| formula | system | theory | remark | Mo 3d5/2 core-electron binding energy (CEBE) from E$_{F}$ on a scale anchored to one measured line [eV] | Mo 3d5/2 core-level shift with respect to the substrate line [eV] |
|---|---|---|---|---|---|
| Mo(110), with half a layer of O in threefold hollows (2×1) | surface Mo atom (bonded to O and 10 Mo, and to Cl of the adsorbate; 1.1 Å below the adsorbate-free surface's top heavy atom; one of 3 alike) beside the adsorbed product of the step HfCl4 → HfCl3* + Cl*, coverage 0.89 per nm² | PBEsol ΔSCF on r2SCAN+rVV10 geometries | its lab check passed, but had no case like this; the product may have lower forms | 228.06 | 0.16 |